Computed values

At the MS2 level, Sn2InTaO6 (space group P4/mmm) shows a calculated electronic band gap of 1.6 eV.
At the DFT-PBE level, HfZr2TiO8 (space group C222) (-3% biaxial strain in the (001) plane, other dimensions held) (remark: doubtful) shows a reciprocal of the direction-averaged inverse hole effective mass of 2.453 m0.
At the DFT-PBEsol level, TaCo2Al (space group P4/mmm) (without spin polarization) shows a unit-cell parameter a of 4.207 Å, a lattice constant c of 2.867 Å, a mass density of 10.66 g/cm³ and a nearest-neighbor distance averaged over all atoms of 2.545 Å.
According to DFT (LDA), Sr2RhO4 (space group I4/mmm) has an average DOS within approximately ±0.2 eV of the Fermi level of 0.622 states/eV per atom and a maximum atom-resolved spin moment of 0.000 μB.
At the SevenNet-0 (machine-learned potential) level, CoRuNi2Ge4 (space group Pm) (-2.4% uniaxial deformation along [010]) (remark: doubtful: it relaxed to a cell whose proportions differ from the given one's by over 8%) shows a strain energy per atom of 0.360 meV/atom and a uniaxial stress (tension positive) of -0.345 GPa.
At the rev-vdW-DF2 level, Sn4C3Ge (space group P3m1) shows a mean atomic volume of 19 A^3/atom.
At the DFT (LDA) level, CoNi2Si6 (space group Immm) (ε_biax = -2.4% in the (001) plane, all other strains zero) shows a nearest-neighbor distance averaged over all atoms of 2.255 Å, a shortest Ni–X distance (X in the first shell) of 2.259 Å and a maximum distance from Ni to its first-shell neighbors of 2.288 Å.
At the DFT-PBEsol level, GeC3O8 (space group C2) (biaxially strained by +3% in the (001) plane) shows a reciprocal of the direction-averaged inverse hole effective mass of 2.019 m0, a strain energy per atom of 7.140 meV/atom and a mean in-plane stress σ∥ (positive = tensile) of 4.678 GPa.
In experiments on BaTiO3 (P4mm), the smallest direct gap is 3.05 eV (298 K, optical absorption). At the PBEsol0 level, rhombohedral BaTiO3 shows a calculated lowest direct bandgap of 4.831 eV.
At the DFT-PBEsol level, ordered ZnS0.5Se0.5 (space group P3m1) (-1.5% uniaxial deformation along [11-20]) shows a mean atomic volume of 21 A^3/atom.
According to rSCAN, perovskite KZnF3 (space group Pm-3m) (+2% uniaxial deformation along [001], cell otherwise fixed) has a conduction-band effective mass of 0.46 m0.
According to DFT-PBE, Pb2CGe (space group R3m) has an electronic density of states at the Fermi level N(EF) of 0.273 states/eV per atom and a mean Fermi speed of 7.600 10⁵ m/s.